TiMo2N3 (P63/mmc) by DFT-r2SCAN -> formation energy -0.91 eV per atom
Sn$_{2}$GePb (P3m1) by DFT-PBE -> formation energy 0.16 eV per atom
HfZrGeO6 (P3m1) by MACE-MPA-0 (machine-learned potential) -> formation energy -2.76 eV per atom
MgZn$_{5}$Se$_{3}$Te$_{3}$ (P3m1) by PBE+D3(BJ) -> formation energy -0.63 eV per atom
Pb$_{3}$HfTi$_{2}$O$_{9}$ (P4/mmm) by DFT-r2SCAN (remark: doubtful: it includes the strain energy of another functional's geometry) -> formation energy -2.66 eV per atom
CoSi$_{2}$ (I4/mmm) by DFT-r2SCAN -> formation energy 0.02 eV per atom; vs measured: CoSi2 (Fm-3m): formation enthalpy = -24.6 kcal/mol (298 K)
L10 FePd, spins ferromagnetic by DFT-PBE -> formation energy -0.06 eV per atom
RbNiZn$_{3}$F$_{9}$ (P-6c2) by PBE+U -> formation energy -2.58 eV per atom